Calculated properties

| Formula | Space group | experiment | Theory | Remark | Calculated band-gap energy [eV] |
|---|---|---|---|---|---|
| SrFeOsO6 | P312 | - | r2SCAN+U | - | 0.00 |
| GaSe₂Y | R3̄m, rhombohedral | - | DFT-HSE06 | - | 0.88 |
| BaF₄ORu | Pbcm, orthorhombic | - | DFT-HSE06 | - | 2.02 |
| C10H14FN5O5 | P21 | - | DFT-HSE06 | - | 4.85 |
| CCrGaTa | P6₃mc, hexagonal | - | DFT-r2SCAN | - | 0.00 |
| LiNa₄Pa₃Se₈ | R3̄m, rhombohedral | - | DFT-HSE06 | - | 0.00 |
| Cu₂Mg₇Y₃ | R3̄m, rhombohedral | - | DFT-r2SCAN | - | 0.00 |
| Co₂MnNb | Fm3̄m, cubic | - | DFT-r2SCAN | - | 0.00 |
| ordered SrI₁.₅Cl₀.₅ | C2/m, monoclinic | - | DFT-HSE06 | - | 4.73 |
| Cl₆Li₂MnTl | P1̄, triclinic | - | DFT-HSE06 | - | 1.13 |
| Co7Pt6 | R-3m | - | DFT-r2SCAN | - | 0.00 |
| C18H15Cl3O2 | P-1 | - | DFT-HSE06 | - | 3.17 |
| CsZnRhF6 | Imma | - | DFT-HSE06 | - | 3.57 |
| CoNa₃S₈Sn₃ | R3̄m, rhombohedral | - | DFT-HSE06 | HSE06's gap comes out well under the semilocal one, so its electrons may have settled in another state | 0.00 |
| LaPt₃Si | I4mm, tetragonal | LaPt3Si (P4mm): band gap = 0 eV (a metal, no gap) | DFT-r2SCAN | - | 0.00 |
| CHfLiO₇P | Pmn2₁, orthorhombic | - | DFT-r2SCAN | - | 5.75 |